Task: estimate the RPA, on RPBE's structures result for MoTeO6 (01-12) (#148) (sites: 1) (remark: relaxed again to a volume 9% larger than its try's).
Answer: ΔE_ads of H2O at the RPA level -0.80 eV